Computed values

* MgCp2 adsorbed on Ru(0001), with a quarter layer of O in hcp hollows (2×2), non-dissociative adsorption, θ = 0.99 nm⁻²: r2SCAN+rVV10 (remark: partly dissociated, with a bond stretched by over 18%) shortest adsorbate–surface C–Ru distance 2.31 Å, shortest adsorbate–surface Mg–O distance 1.97 Å, largest Δr(Mg–C) upon adsorption 1.217 Å, largest C-C bond length change, adsorbed minus free molecule -0.045 Å, largest Δr(C–H) upon adsorption 0.024 Å